## CaC4O4 (space group I41/amd), electrons
HSE06+SOC results
Seebeck coefficient at 600 K (doping 1e+18 per cm³): -751 μV/K
Seebeck coefficient at 600 K (doping 1e+19 per cm³): -552 μV/K
Seebeck coefficient at 600 K (doping 1e+20 per cm³): -355 μV/K
Seebeck coefficient at 600 K (doping 1e+21 per cm³): -168 μV/K

## As1 Bi1 Mg1 O5 (space group P-1, triclinic), hole carriers
r2SCAN+SOC results
Seebeck coefficient at 600 K (doping 1e+18 per cm³): 724 μV/K
Seebeck coefficient at 600 K (doping 1e+19 per cm³): 526 μV/K
Seebeck coefficient at 600 K (doping 1e+20 per cm³): 329 μV/K
Seebeck coefficient at 600 K (doping 1e+21 per cm³): 140 μV/K

## N2 W1 Zn1 (space group P63/mmc, hexagonal), hole carriers
r2SCAN+SOC results
remark: The undoped crystal's own electrons and holes change the coefficient by 10 μV/K or more up to 10¹⁸ per cm³ at 600 K and up to 10¹⁹ at 900 K, and the second set's often at heavier doping and lower temperature too. Those values, of which some even have their sign reversed, hang on the gap, and on giving electrons and holes the same relaxation time. r2SCAN usually makes a gap too narrow. HSE06 gives these bands a gap of 0.95 eV
Seebeck coefficient at 600 K (doping 1e+18 per cm³): 189 μV/K
Seebeck coefficient at 600 K (doping 1e+19 per cm³): 324 μV/K
Seebeck coefficient at 600 K (doping 1e+20 per cm³): 154 μV/K

## TlCu3Se2 (space group C2/m), holes
HSE06+SOC results
Seebeck coefficient at 600 K (doping 1e+18 per cm³): 546 μV/K
Seebeck coefficient at 600 K (doping 1e+19 per cm³): 408 μV/K
Seebeck coefficient at 600 K (doping 1e+20 per cm³): 216 μV/K
Seebeck coefficient at 600 K (doping 1e+21 per cm³): 70 μV/K